First-principles data

amorphous ternary oxide containing gallium and zinc in a mole ratio of 1 to 5, O atom (bonded to 1 Ga and 2 Zn; 3.01 Å from the defect) at an O vacancy holding one H (charge +1; as H on metal; the missing O was bonded to 1 Ga and 3 Zn; nearest metals Zn at 1.7 Å, Zn at 2.1 Å, Zn at 2.2 Å, Ga at 3.0 Å and Zn at 3.4 Å) by LAK on r2SCAN geometries (remark: such values missed their lab check; a learned potential made the glass) => ¹⁷O quadrupolar coupling constant C_Q -4.42 MHz
amorphous indium gallium zinc oxide with an atomic ratio of In:Ga:Zn = 3:1:1, O atom (bonded to 4 In; 3.20 Å from the defect) at an O vacancy holding one H (charge +1; as H on metal; the missing O was bonded to 2 In and 1 Ga; nearest metals Ga at 1.8 Å, In at 2.1 Å, In at 2.6 Å, In at 3.2 Å and In at 3.7 Å) by LAK on r2SCAN geometries (remark: such values missed their lab check; a learned potential made the glass) => ¹⁷O quadrupolar coupling constant C_Q -1.65 MHz
amorphous form of Ga2O3, O atom (bonded to 3 Ga; 3.19 Å from the defect) at interstitial H (charge -1; as a hydroxyl; nearest metals Ga at 2.4 Å, Ga at 2.4 Å, Ga at 2.9 Å, Ga at 3.3 Å and Ga at 3.4 Å) by r2SCAN meta-GGA (remark: such values missed their lab check; a learned potential made the glass; metals trap two of the electrons; includes a lasting rearrangement of the glass) => ¹⁷O quadrupolar coupling constant C_Q 4.30 MHz, EFG asymmetry parameter η 0.09
amorphous In-Ga-Zn oxide (In:Ga:Zn = 2:3:1), O atom (bonded to 2 In and 1 Ga; 2.67 Å from the defect) at interstitial H (charge -1; as H on metal; nearest metals In at 2.0 Å, In at 2.0 Å, Ga at 2.6 Å, Zn at 3.2 Å and In at 3.3 Å) by LAK on r2SCAN geometries (remark: such values missed their lab check; a learned potential made the glass; usually not the lowest form at this charge) => ¹⁷O quadrupolar coupling constant C_Q 3.10 MHz
amorphous ternary oxide containing indium and gallium in a mole ratio of 3 to 1, O atom (bonded to 3 In at 2.07 to 2.14 Å), defect-free, quenched sample 8 by LAK on r2SCAN geometries (remark: such values missed their lab check; a learned potential made the glass) => ¹⁷O quadrupolar coupling constant C_Q 3.69 MHz
amorphous In2O3, O atom (bonded to 4 In at 2.16 to 2.38 Å), defect-free, quenched sample 6 by r2SCAN with semicore states (remark: such values missed their lab check; a learned potential made the glass) => ¹⁷O quadrupolar coupling constant C_Q 2.77 MHz
amorphous InGaZnO4 (cooled at 270 K/ps), O atom (bonded to 1 In, 1 Ga and 1 Zn; to 2 Ga and 1 Zn without the defect; 3.00 Å from the defect) at an O vacancy with one H 2.7 Å away (charge -1; as H on metal; the missing O was bonded to 1 In, 1 Ga and 1 Zn; the metals nearest to the vacant site are In at 1.3 Å, Ga at 1.6 Å, Zn at 2.7 Å, In at 3.1 Å and Ga at 3.4 Å) by LAK on r2SCAN geometries (remark: such values missed their lab check; a learned potential made the glass; metals trap two of the electrons, and in HSE06 such forms are almost never as stable as charge +1) => ¹⁷O quadrupolar coupling constant C_Q 3.54 MHz
amorphous ternary oxide containing indium and gallium in a mole ratio of 2 to 1, O atom (bonded to 3 In and 1 Ga; 3.26 Å from the defect) at an O vacancy (charge +2; the missing O was bonded to 2 In and 1 Ga; nearest metals Ga at 2.0 Å, In at 2.0 Å, In at 2.5 Å, In at 3.4 Å and In at 3.4 Å) by LAK on r2SCAN geometries (remark: such values missed their lab check; a learned potential made the glass) => ¹⁷O quadrupolar coupling constant C_Q 4.12 MHz